Computed values

Within PET-OMat-S (machine-learned potential), ordered Sr₀.₅Ca₀.₅NiO₂ [No. 139] is found to have an elastic modulus C44 of 44.24 GPa, a VRH Poisson's ratio of 0.227, a polycrystalline longitudinal sound velocity of 6.124 km s⁻¹, a transverse sound velocity v_t of the polycrystalline aggregate of 3.640 km s⁻¹ and an elastic Debye temperature θ_D of 512.6 K.